Simulation summary

rev-vdW-DF2 predicts that MoSSe (space group P63mc) has a lowest optical phonon at the zone centre (negative if imaginary) of 28.31 cm⁻¹.

PBEsol gives ideal β-cristobalite silicon dioxide (under uniaxial strain of +1.2% in the [111] direction) a lowest optical phonon at the zone centre (negative if imaginary) of -89.05 cm⁻¹.

GFN1-xTB (tight binding) gives zinc-blende InAs (space group F-43m) (+1% biaxial strain in the (001) plane) a lowest optical phonon at the zone centre (negative if imaginary) of 224.8 cm⁻¹.

SevenNet-0+D3(BJ) (machine-learned potential) predicts that ZnSr2TeO6 (space group C2/m) has a lowest optical phonon at the zone centre (negative if imaginary) of 57.83 cm⁻¹.

PBE gives PbSi4C5 (space group R3m) ((0001) biaxial strain, ε = -1.2%) a lowest optical phonon at the zone centre (negative if imaginary) of 75.16 cm⁻¹.

GFN1-xTB (tight binding) predicts that CuPt-ordered GaAlAs2 (space group R3m) has a lowest optical phonon at the zone centre (negative if imaginary) of 44.15 cm⁻¹.

MACE-MPA-0 (machine-learned potential) gives ordered TiSi0.25Ge0.75 (space group Cm) a lowest optical phonon at the zone centre (negative if imaginary) of 98.81 cm⁻¹.

r2SCAN gives yttrium orthoaluminate (space group R32) (under uniaxial strain of +2.4% in the [1-100] direction) a lowest optical phonon at the zone centre (negative if imaginary) of 119.0 cm⁻¹.

MACE-MPA-0 (machine-learned potential) predicts that ordered Ba0.5Sr0.5RuO3 (space group Amm2) has a lowest optical phonon at the zone centre (negative if imaginary) of 79.95 cm⁻¹.

GFN1-xTB (tight binding) predicts that Ti2SSe3 (space group P3m1) (remark: doubtful: it relaxed to a cell whose proportions differ from the given one's by over 8%) has a lowest optical phonon at the zone centre (negative if imaginary) of -35.36 cm⁻¹.

LDA predicts that WC-type molybdenum phosphide ((0001) biaxial strain, ε = -2.25%) has a lowest optical phonon at the zone centre (negative if imaginary) of 430.3 cm⁻¹.

PBEsol gives γ-CuBr (space group F-43m) (+2% biaxial strain in the (001) plane) a lowest optical phonon at the zone centre (negative if imaginary) of 134.1 cm⁻¹.

PET-OMat-S (machine-learned potential) predicts that Zr2Ti2Ge3Si5 (space group C2) has a lowest optical phonon at the zone centre (negative if imaginary) of 108.6 cm⁻¹.

PBEsol predicts that GaAlPAs (space group R3m) (+1% biaxial strain in the (11-20) plane) has a lowest optical phonon at the zone centre (negative if imaginary) of 81.52 cm⁻¹.

PBEsol gives ordered HgBr0.5I0.5 (space group I4mm) ((110) biaxial strain, ε = +1%) a lowest optical phonon at the zone centre (negative if imaginary) of 23.69 cm⁻¹, a mean electronic relative permittivity of 7.737 and a long-wavelength refractive index (mean over directions) of 2.781.

PBEsol+SOC predicts that Cu2O (space group Pn-3m) has a lowest optical phonon at the zone centre (negative if imaginary) of 67.91 cm⁻¹.